First-principles data

Calculations on S at the O position (SO) in α-Al2O3 in #167 with DD-RSH-CAM yield a nearest-neighbour distance dNN of S (neighbour: O), charge +6 of 1.44 Å, a Δr(S) from the lattice site, q = +6 of 1.41 Å, a nearest-neighbour distance dNN of S (neighbour: O), charge +5 of 1.50 Å and a Δr(S) from the lattice site, q = +5 of 1.40 Å.